Within DFT-r2SCAN, the magnesium cadmium zinc telluride Mg2Cd3ZnTe6 (space group P-4m2) is found to have a hole mass (harmonic mean over directions) of 0.323 m_e.
the sodium barium phosphide Na4BaP2 (space group R-3m) was studied in DFT-PBEsol, where its hole mass (harmonic mean over directions) equals 0.714 m_e, its shear modulus (Hill average) equals 19.13 GPa, its Young's modulus (Hill average) equals 47.60 GPa, its elastic constant C11 equals 64.80 GPa and its elastic constant C12 equals 22.91 GPa.
the potassium palladium hydride K2PdH6 (space group Fm-3m) was studied in MS1 (remark: doubtful), where its hole mass (harmonic mean over directions) equals 3.015 m_e.
Within DFT-PBEsol, the sodium calcium indium chloride NaCa2InCl6 (space group R3) is found to have a hole mass (harmonic mean over directions) of 2.974 m_e, a shear modulus (Hill average) of 9.05 GPa, a Young's modulus (Hill average) of 24.35 GPa, an elastic constant C11 of 40.04 GPa and an elastic constant C12 of 23.66 GPa.
CsAlC2O6 (space group R-3) was studied in DFT-PBEsol (remark: doubtful), where its hole mass (harmonic mean over directions) equals 3.890 m_e.
Rb2KTeH (space group P4/mmm) was studied in SG4, where its hole mass (harmonic mean over directions) equals 0.736 m_e, its shear modulus (Hill average) equals 10.89 GPa, its Young's modulus (Hill average) equals 26.16 GPa, its elastic constant C11 equals 33.22 GPa and its elastic constant C12 equals 3.26 GPa.
HgIn4P4Se (space group R3m) was studied in vdW-DF-C09 (remark: doubtful: the gap is so narrow that the bands may be inverted), where its hole mass (harmonic mean over directions) equals 0.078 m_e.
the lithium gold oxide LiAuO2 (space group C2/m) was studied in TASK, where its hole mass (harmonic mean over directions) equals 1.744 m_e and its median energy of the optical transitions equals 6.331 eV.
Within mTASK, the lead cadmium telluride PbCd2Te3 (space group Cc) is found to have a hole mass (harmonic mean over directions) of 0.785 m_e.
Within r2SCAN+D4, Sr5AsP7 (space group Cm) is found to have a hole mass (harmonic mean over directions) of 0.688 m_e.
Mg7S3SeTe3 (space group R3m) was studied in DFT-r2SCAN, where its hole mass (harmonic mean over directions) equals 0.545 m_e.
Within DFT-r2SCAN, ordered GaP0.8Sb0.2 (space group I-4) is found to have a hole mass (harmonic mean over directions) of 0.202 m_e.
Cs5RbCl2Br4 (space group C2/m) was studied in DFT-r2SCAN (remark: doubtful), where its hole mass (harmonic mean over directions) equals 1.894 m_e.
the strontium germanide Sr2Ge (space group Fm-3m) was studied in MGGAC, where its hole mass (harmonic mean over directions) equals 0.733 m_e.
CaSrSTe (space group R3m) was studied in WC, where its hole mass (harmonic mean over directions) equals 0.403 m_e.
LiSnP (space group P3m1) was studied in rev-vdW-DF2 (remark: doubtful: the gap is so narrow that the bands may be inverted), where its hole mass (harmonic mean over directions) equals 0.354 m_e.